First-principles data

Crystal  Space group  Method  Formation energy [eV atom⁻¹]
YHf2N3  P-3m1  r²SCAN+rVV10  -2.03
In4SbS3  I4/mmm  r²SCAN+rVV10  -0.48